First-principles data

Cu6GaBi intermetallic in Pmm2, orthorhombic / r2SCAN / density of states N(E) averaged over approximately E_F ± 0.2 eV 0.275 states/eV per atom
ilmenite KSbO3 / r2SCAN+rVV10 (remark: doubtful) / hole effective mass (harmonic mean over directions) 4.068 m0
B2NP in R3m, -0.8% biaxial strain in the (0001) plane / LDA / volume 8.4 Å³ per atom
ZrSSe in C2/m, monoclinic / rev-vdW-DF2 / hole effective mass (harmonic mean over directions) 0.278 m0
LuGa2AlSe6 (lutetium gallium aluminum selenide) in R3, rhombohedral / PBE / volume 23.5 Å³ per atom
rocksalt YSb / r2SCAN / bulk elastic modulus 64 GPa; vs experiment: bulk modulus = 66 GPa (NaCl type)
ordered MoS0.5Se1.5, 2D form, +3% uniaxial strain along a shortest lattice vector / HSE06@PBE / computed band gap 2.01 eV
ordered In0.2Ga0.8As0.2Sb0.8 in R3m, rhombohedral, +2% biaxial strain in the (0001) plane / PBEsol / lattice parameter a 4.406 Å / lattice parameter c 52.49 Å / density ρ 5.396 g/cm^3 / mean NN distance 2.643 Å / shortest center-to-vertex distance in the As coordination polyhedron 2.626 Å / longest center-to-vertex distance in the As coordination polyhedron 2.635 Å
Pb2HgSe3 (lead mercury selenide) in P-3m1, trigonal / PBE / volume 28.1 Å³ per atom
ordered Hf0.5Zr0.5Ge0.5Si0.5O4 in I-4, tetragonal / r2SCAN / computed band gap 4.62 eV
ZnSiN2 in P3m1, trigonal / LDA / computed smallest valence-to-conduction band gap at the same k-point 1.232 eV
ordered Si0.5Ge0.5 in Pmm2, orthorhombic, +1.6% biaxial strain in the (001) plane / Tersoff (force field) / lowest optical-branch frequency at the BZ center (negative for an imaginary mode) 125.2 cm-1
LiInO2 in I41/amd, -3% biaxial strain in the (001) plane / HSE06@PBE / computed smallest valence-to-conduction band gap at the same k-point 4.151 eV
Zn4ReGa intermetallic in F-43m, cubic / MACE-MPA-0 (machine-learned potential) / volume 13.9 Å³ per atom
Si7C6Ge in R3m, at 4 GPa / LDA / density of states N(E) averaged over approximately E_F ± 0.4 eV 0.125 states/eV per atom
CoRu intermetallic in P4/mmm, tetragonal / r2SCAN (remark: doubtful) / net spin moment 0.86 μB per atom